DFT results

Q: What does PBEsol on r2SCAN geometries give for Co interstitial migration in tantalum (Ta) (Im3̄m) (remark: not checked against measurements; activation energies built on it missed their lab check)?
A: The migration barrier (in all three dimensions) is 0.04 eV.